r²SCAN gives a Si dangling bond (backed by one Ge, one O and one Si) with added F near the interface of SiO2 on Si0.5Ge0.5(001) strained to Si (0.7 Å into the Si0.5Ge0.5 from interface 2) (remark: one site in one model; the site was built around H, so may be tight; a lower structure may be missing; not checked against measurements) a binding energy of F relative to an interstitial F 8.4 Å into the Si₀.₅Ge₀.₅, EF at the VBM of Si₀.₅Ge₀.₅ (positive = bound) of 2.92 eV, an energy gained by moving F from an interstitial site 8.4 Å into Si₀.₅Ge₀.₅ to the bound site, EF at the gap centre of Si₀.₅Ge₀.₅ of 2.98 eV and a dissociation energy to interstitial F 8.4 Å inside the Si₀.₅Ge₀.₅, Fermi level at the bottom of the Si₀.₅Ge₀.₅ conduction band of 2.77 eV.